Calculated properties

[MACE-MPA-0 (machine-learned potential)] Zn6S3Se2Te (P3m1, no. 156): lowest q = 0 optical phonon frequency ν_opt (minus sign if imaginary) = 29.62 cm-1